compound	space group	system	theory	remark	result
Ni2Ge	P6_3/mmc	Ga substituting for Ge, substitution level 1/12	SCAN	-	density of states within about 0.4 eV of the Fermi level 0.557 states/eV per atom
trigonal Li2ZrF6(10-11) surface	-	9.5 Å thick film	r2SCAN meta-GGA	-	surface energy 0.47 J/m²
In3PAs2(10-10) surface	P-3m1	10.2 Å thick film	r2SCAN meta-GGA	-	surface energy 0.70 J/m²
SrAgCu2Sb2	P-3m1	La substituting for Sr, substitution level 1/4	PET-OMat-S (machine-learned potential)	-	substitution energy -0.55 eV
CoSe2	-	(100) film, around 9 angstroms thick, outermost selenium swapped out for sulfur	HSE06 hybrid DFT	-	density of states within about 0.2 eV of the Fermi level 0.499 states/eV per atom
Sr4Ag(001) surface	I4/m	8.1 Å thick film	HSE06 hybrid DFT	-	work function 2.64 eV
WSiC2(11-20) surface	R3m	4.6 Å thick film	r2SCAN meta-GGA	-	density of states within about 0.2 eV of the Fermi level 0.429 states/eV per atom
ordered Ga0.75Al0.25P0.75Sb0.25(11-20) surface	R3m	4.0 Å thick film	r2SCAN meta-GGA	-	theoretical band gap 2.08 eV
Ag9AuSn4	P-1	near configuration	r2SCAN+SOC	doubtful: it includes the strain energy of another functional's geometry	interaction energy of the pair (negative for attraction) 0.047 eV
ZrCu2Sn	P6_3/mmc	-	r2SCAN+SOC	-	density of states within about 0.2 eV of the Fermi level 0.201 states/eV per atom
BaN6	P2_1/m	-	HISS	-	theoretical band gap 5.64 eV
Ta5Te2	I4/mmm	sheet, 1 monolayer	r2SCAN+D3(BJ)-ATM	-	formation energy -0.17 eV per atom
Cu2ZnO4	I4_1/amd	-	GW (G0W0 from r2SCAN)	not the ground state; doubtful	theoretical widest gap near the Fermi level 1.356 eV; theoretical gap between filled and empty levels 1.356 eV
RuNi5(010) surface	Pmmn	15.0 Å thick film	HSE06 hybrid DFT	-	magnetic moment 1.07 μB per atom
Ti3In	Pm-3m	neutral Ti vacancy defect, 32-site supercell	r2SCAN meta-GGA	-	mean outward shift of the defect site's first shell of neighbours -0.002 Å; largest shift of a host atom 0.058 Å
α-cristobalite SiO2	P41212	(101) surface, 8.2 Å film	r2SCAN meta-GGA	-	mean distance to the nearest neighbour 1.623 Å; distance between the film's outermost nuclei 5.295 Å; shortest distance between two atoms 1.596 Å
HfZr2TiN4	P3m1	(11-20) surface, 6.2 Å film	r2SCAN meta-GGA	-	mean distance to the nearest neighbour 2.083 Å; distance between the film's outermost nuclei 4.657 Å; shortest distance between two atoms 1.950 Å
Ga6PAs2Sb3	Cm	-	mBEEF	doubtful: it includes the strain energy of another functional's geometry	formation energy -0.28 eV per atom
Gd2Te3	Pnma	-	HISS	-	largest spin moment on one atom 7.083 μB
BiSF	Pnma	sheet, 1 monolayer	HSE06+D3(BJ)	-	electron affinity 3.63 eV
WTiO4(100) surface	P2_12_12	9.3 Å thick film	r2SCAN meta-GGA	-	electron affinity 5.14 eV
ordered Ta1.6Nb0.4C	P-1	neutral Ta antisite on the Nb site, 30-atom cell, μi = μi(pure element)	BEEF-vdW	doubtful: it includes the strain energy of another functional's geometry	formation energy -0.15 eV
ordered Mg0.5Cd0.5Te0.75S0.25	Cm	-	DFT (PBEsol)	-	electron effective mass 0.14 electron masses
CdAl4AsP3S	Pm	-	r2SCAN0	-	theoretical band gap 3.15 eV